Calculated properties

alpha-aluminium oxide, Ga_Al-Y_Al associate, charge -1, spin 1/2, about C1 symmetry, nucleus: O with 3 Al at 1.82 to 2.01 Å, 2.27 Å from the atom with the most spin by r2SCAN on HSE06 geometries (remark: this charge is never the stable one) -> eQV_zz/h at the ¹⁷O nucleus 2.02 MHz, Voronoi atomic spin population ρ 0.062 electrons
monoclinic HfO2 (P21/c), Si on Hf's site next to Zr on Hf's site, charge +1, spin 1/2, about C1 symmetry, nucleus: O with 3 Hf at 2.04 to 2.14 Å, 2.7 Å from the atom with the most spin by r2SCAN on HSE06 geometries -> eQV_zz/h at the ¹⁷O nucleus 0.38 MHz, Voronoi atomic spin population ρ 0.039 electrons